DFT results

monoclinic AgAu2CuNi4Pb8 (space group C2/m) by r2SCAN meta-GGA => mean separation ⟨d⟩ between silver and its 8 closest neighbors 2.856 Å, mean separation ⟨d⟩ between copper and its 8 closest neighbors 2.774 Å